Hf2ReRh (space group P4/mmm) was studied in PET-OMat-S (machine-learned potential), where its bulk modulus equals 189 GPa.

Within WC, Ba3CaLa2N4 (space group Pm) (at 6 GPa) is found to have a density of states within about 0.2 eV of the Fermi level of 0.306 states/eV per atom.

Within PBEsol, Al4Co2Pt (space group R-3m) (R-3m order with 50% unlike pairs) is found to have an energy of formation of -0.70 eV per atom.

Hf3OZn (space group Cmcm) (on the lattice of Hf3NiO) was studied in r²SCAN, where its mean distance to the nearest neighbour equals 2.324 Å and its mean distance from the Zn site to its 6 nearest neighbours equals 2.720 Å.